Li_{Zn}–Hᵢ in monoclinic InGaZnO₄ (P2/m) (Ga and Zn ordered in rows, charge +1, spin 1/2, about C1 symmetry, nucleus: H with 1 O at 0.99 Å and 1 Li at 1.82 Å, part of the defect, 3.1 Å from the atom with the most spin) was studied in r2SCAN on HSE06 geometries, where its isotropic ¹H HFCC a_iso equals -0.18 MHz, its axial component b of the ¹H hyperfine tensor (with A∥ = a + 2b) equals 1.52 MHz and its net spin within the atom's Voronoi cell equals -0.001 electrons.